Q: What does r2SCAN+rVV10 give for the band of the C-C stretch of CH bonded to two C and Hf (mixed with the bend of CH bonded to two C and Hf; C-C stretch of CH3 bonded to C; the 3rd highest in wavenumber of 3 such; one mode per cell) at the reacting site after the step Si-H* + Hf(MeCp)2Me(OMe) → Si-Hf(MeCp)2(OMe)* + CH4 on H/Si(100)-(2×1) at 1 ML coverage (one H on each dimerized Si) (in-plane cell area of 1.2 nm²) (remark: the product may have lower forms)?
A: The average length of the stretching bonds is 1.417 Å, the Cartesian force constant of the bonded pair projected onto the bond axis is 28.8 eV/Å² and the fraction of the band's vibrational character from the assigned motion is 43 %.

Q: What does GGA-PBEsol give for the band of the O-H stretch of weakly hydrogen-bonded OH bonded to Si and Sn (one mode per cell) at the reacting site after the step Sn-O-H* + HfCl4 → Sn-O-HfCl3* + HCl (earlier: SnCl4 binds at O-H and loses Cl as HCl, then H2O replaces the grafted group's Cl with OH, releasing HCl (three times)) on α-cristobalite SiO2(101) with 4.9 single silanols per nm² (1.6 nm² cell) (remark: the product may have lower forms)?
A: The average length of the stretching bonds is 0.996 Å.

Task: estimate the r2SCAN+rVV10 result for the band of the Hf-F stretch of F bonded to two Hf (3 modes per cell) on amorphous HfO₂ slab bearing 6.7 F atoms per nm² of surface (in-plane cell area of 1.2 nm²) (remark: one small patch, and a learned potential made the glass).
Answer: average length of the stretching bonds 2.083 Å and Cartesian force constant of the bonded pair projected onto the bond axis 8.5 eV/Å²

Q: What does rev-vdW-DF2 give for the band of the Hf-N stretch of NH bonded to Hf and N (mixed with the rock of NH2 bonded to Hf and Si; one mode per cell) at the reacting site after the step N-HfCl3* + N2H4 → N-HfCl2(NHNH2)* + HCl (earlier: HfCl4 binds at N-H and loses Cl as HCl) on (0001) surface of β-Si₃N₄ bearing 6.0 NH₂ and 6.0 NH per square nanometer (in-plane cell area of 1.5 nm²) (remark: the product may have lower forms)?
A: The average length of the stretching bonds is 2.154 Å.

Task: estimate the rev-vdW-DF2 result for the band of the C-C stretch of CH bonded to two C and Ru (mixed with the bend of CH bonded to two C and Ru; the lower in wavenumber of 2 such; 2 modes per cell) at the reacting site after the step O-H* + Ru(EtCp)2 → O-Ru(EtCp)* + EtCpH on hydroxyl-covered (0001) face of alpha-Al₂O₃ with 15.3 bridged OH groups/nm² (in-plane cell area of 1.4 nm²) (remark: the product may have lower forms).
Answer: average length of the stretching bonds 1.444 Å

Task: estimate the rev-vdW-DF2 result for the band of the antisymmetric Mo-O stretch of O bonded to three Mo (the higher in wavenumber of 2 such; one mode per cell) at the reacting site after the step OH* → O* + H* (earlier: OH is adsorbed alone) on bare Mo(110) (1.1 nm² cell) (remark: the product may have lower forms).
Answer: average length of the stretching bonds 2.054 Å

Task: estimate the GGA-PBEsol result for the band of the symmetric C-H stretch of CH3 bonded to Si (3 modes per cell) at the reacting site after the step SiMe3(NMe2) → SiMe3* + NMe2* on bare β-Ga2O3(010) (1.4 nm² cell) (remark: the product may have lower forms).
Answer: average length of the stretching bonds 1.106 Å

Q: What does rev-vdW-DF2 give for the band of the symmetric Pt-C stretch of CH3 bonded to Pt (one mode per cell) at the reacting site after the step Pt(MeCp)Me3 → C9H15Pt* + H* (Pt(MeCp)Me3 dissociates at a C-H bond of the ring's methyl) on pristine Ru(0001) slab (in-plane cell area of 1.0 nm²) (remark: the product may have lower forms)?
A: The average length of the stretching bonds is 2.050 Å.

Task: estimate the rev-vdW-DF2 result for the band of the O-H stretch of hydrogen-bonded OH bonded to Ga and In (one mode per cell) at the reacting site before the step O-MoO2Cl* + H2O → O-MoO2(OH)* + HCl (earlier: MoO2Cl2 binds at O-H and loses Cl as HCl) on amorphous InGaZnO4 with 6.9 OH per nm² (1.2 nm² cell) (remark: one small patch, and a learned potential made the glass).
Answer: average length of the stretching bonds 0.995 Å